Compound, Space group, Case, Theory, Remark, Isotropic component of the ¹⁷⁷Hf hyperfine tensor [MHz], ¹⁷⁷Hf anisotropic hyperfine parameter b (A∥ = a + 2b) [MHz]
monoclinic HfO2, P21/c, "S_O-S_O complex, charge -1, spin 1/2, on the O site with 3 Hf at a mean 2.08 Å and the O site with 3 Hf at a mean 2.08 Å, about C1 symmetry, nucleus: Hf with 7 O at 2.04 to 2.20 Å, 4.02 Å from the atom with the most spin", PBEsol on HSE06 geometries, "hardly checked against measurements for such a metal; the orbital term is left out, and may be large; the isotropic part lacks core polarization", 35.6, -0.86